According to HSE06, Ti2CrBa3O9 (C2/m) has a calculated band gap of 1.72 eV.
At the r²SCAN level, Rh4Fe3Mg (Pmmm) shows an absorption of a small sphere in water (400 to 700 nm) of 9.8 μm²/μm³ and an absorption of a small sphere in water (700 to 1350 nm) of 3.3 μm²/μm³.
According to r2SCAN+rVV10, LaCaN (P4/nmm) has a log moment slope with log volume of -1.29 and a hydrostatic bulk modulus of 51.9 GPa.
According to r²SCAN, ScLaS2 (R3m) has a states at the Fermi level of 0.28 per eV per atom.
According to r2SCAN shifted to the HSE06 gap, LaCN2Cl (P21/m) has an onset of direct absorption at 1 per μm of 5.06 eV, a calculated onset above band gap of 0.39 eV, an onset of direct absorption at 10 per μm of 5.07 eV, a direct absorption at 589 nm of 0.00 per μm and an efficiency of an ideal solar cell 0.5 μm thick by direct absorption of 0.0 %.
According to r²SCAN, AlCuPdTi (F-43m) has a reflectance (450 nm) of 42 %, a reflectance (550 nm) of 41 %, a reflectance (633 nm) of 48 % and a reflectance (650 nm) of 48 %.
At the r²SCAN level, Sn2PtSrGe (I4mm) shows an interband ε2 (0.5 eV) of 48, an interband ε2 (0.75 eV) of 50, an interband ε2 (1 eV) of 38, an interband ε2 (1.25 eV) of 25, an interband ε2 (1.5 eV) of 18 and an interband ε2 (2 eV) of 23.
At the r²SCAN level, HgCeSbO (P4/nmm) shows a site moments (Ce) of 0.93 μB.
According to r²SCAN, Pd8Sb2P (C2/m) has a permittivity at 633 nm (ε1) of -2.4 and a permittivity at 633 nm (ε2) of 16.
At the r²SCAN level, Ni3SiP (Pmc21) shows a volume of 12.5 Å³/atom.
At the r2SCAN+U level, VLiRb2F6 (Fm-3m) shows an electrons per atom (filled shells, Rb 4p) of 6.0, a band centre from the valence band top (filled shells, Rb 4p) of -9.48 eV, an electrons per atom (filled shells, V 3d) of 2.9, a band centre from the valence band top (filled shells, V 3d) of -2.34 eV, an electrons per atom (filled shells, F 2p) of 5.7 and a band centre from the valence band top (filled shells, F 2p) of -4.37 eV.
At the r²SCAN level, YAu4Si2 (Cmmm) shows an interband ε2 (0.5 eV) of 49, an interband ε2 (0.75 eV) of 43, an interband ε2 (1 eV) of 32, an interband ε2 (1.25 eV) of 26, an interband ε2 (1.5 eV) of 18 and an interband ε2 (2 eV) of 16.
At the r2SCAN+rVV10 level, PaCr2Na3Te6 (C2/m) shows a states at Fermi level with spin-orbit coupling of 0.33 per eV per atom.
At the r²SCAN level, Ga6PdGe2 (P-62m) shows a plasma frequency of 6.09 eV, a rms Fermi velocity of 8.35 ×10⁵ m/s, a resistivity times mean free path of 11.9 ×10⁻¹⁶ Ω m², a lowest plasma frequency of 5.68 eV, a highest plasma frequency of 6.83 eV and a resistivity times mean free path along best axis of 10.4 ×10⁻¹⁶ Ω m².
According to r²SCAN, TaLaON2 (P21/c) has a mean Bader basin volume (La) of 18.0 Å³, a mean Bader basin volume (Ta) of 9.4 Å³, a mean Bader basin volume (O) of 11.7 Å³ and a mean Bader basin volume (N) of 13.4 Å³.
According to r²SCAN, NbLaCa2O6 (Pc) has a r2SCAN gap without the coupling of 3.99 eV.